Calculated properties

intermetallic NiCu (C2/m, no. 12), (001) face, 15.4 Å thick layer | r2SCAN (remark: doubtful) | E<sub>vac</sub> − E<sub>F</sub> 4.32 eV
calcium rhodium germanide CaRh<sub>2</sub>Ge<sub>2</sub> (P4/nmm, no. 129), (100) face, 6.3 Å thick layer | r2SCAN+SOC | E<sub>vac</sub> − E<sub>F</sub> 3.92 eV
zirconium nickel copper silicide ZrNiCuSi<sub>2</sub> (I-4m2, no. 119), (100) face, 5.6 Å thick layer | HISS+SOC | E<sub>vac</sub> − E<sub>F</sub> 4.61 eV
intermetallic TiCuAl (P-6m2, no. 187), (11-20) face, 8.4 Å thick layer | vdW-DF-C09 | E<sub>vac</sub> − E<sub>F</sub> 4.24 eV
Mo2CSi (P-6m2), (11-20) surface, 4.4 Å film | HISS | E<sub>vac</sub> − E<sub>F</sub> 4.29 eV
intermetallic Ir<sub>3</sub>Zn<sub>7</sub> (C2/m, no. 12), (010) face, 7.7 Å thick layer | HSE06 | E<sub>vac</sub> − E<sub>F</sub> 4.42 eV
intermetallic Co<sub>5</sub>Pt<sub>4</sub>, (110)-oriented slab, ~11 Å slab cut parallel to {100} of the cubic parent structure, with Fe occupying the outermost Co sites | r2SCAN | E<sub>vac</sub> − E<sub>F</sub> 4.96 eV
intermetallic Ti<sub>5</sub>NbAl<sub>6</sub> (Immm, no. 71), (001) face, 11.9 Å thick layer | HSE06 | E<sub>vac</sub> − E<sub>F</sub> 4.07 eV
lanthanum aluminum germanide La<sub>8</sub>Al<sub>2</sub>Ge (C2/m, no. 12), (001) face, 13.4 Å thick layer | r2SCAN+SOC | E<sub>vac</sub> − E<sub>F</sub> 2.71 eV
zirconium niobium tungsten nitride ZrNbW<sub>2</sub>N<sub>4</sub> (P-6m2, no. 187), (11-20) face, 7.3 Å thick layer | HSE06 | E<sub>vac</sub> − E<sub>F</sub> 4.03 eV
HgRb<sub>2</sub>GeSe<sub>4</sub>, (001)-oriented slab, slab thickness of about 14 Å, surface indexed in the ordered cell | r2SCAN | E<sub>vac</sub> − E<sub>F</sub> 5.44 eV
Ti<sub>2</sub>HfC<sub>2</sub>N (I4mm, no. 107), (110) face, 4.4 Å thick layer | optB88-vdW | E<sub>vac</sub> − E<sub>F</sub> 3.41 eV